A K substitutional on Ga in hexagonal gallium mononitride (net spin 0 μB at charge +2 and 1 μB at charge +1) was studied in HISS (remark: the spin is unsure; may be a broken-symmetry spin state; other motions may carry the capture; such barriers missed their lab check, and real ones can be far lower), where its Marcus capture barrier (electron capture at charge +2) equals 2.19 eV.